Calculations on Ca2CoSi2 (C2/m) with DFT-r2SCAN yield an elastic constant (C11) of 78.4 GPa, an elastic constant (C12) of 42.5 GPa, an elastic constant (C13) of 32.3 GPa, an elastic constant (C22) of 135 GPa, an elastic constant (C23) of 20.5 GPa and an elastic constant (C33) of 143 GPa.

Calculations on Ti2F13 (P-1) with r²SCAN+rVV10 yield a magnetisation of 0.056 T and a spin polarisation at Fermi level of -100 %.

With DFT-r2SCAN, we obtain for MgNiRhAl (F-43m) a bulk modulus of 154 GPa.

With DFT-r2SCAN, we obtain for CaPtCuGe2 (I-4m2) a plasma frequency of 5.53 eV, a rms Fermi velocity of 6.98 ×10⁵ m/s, a resistivity times mean free path of 11.9 ×10⁻¹⁶ Ω m², a lowest plasma frequency of 5.32 eV, a highest plasma frequency of 5.92 eV and a resistivity times mean free path along best axis of 11.7 ×10⁻¹⁶ Ω m².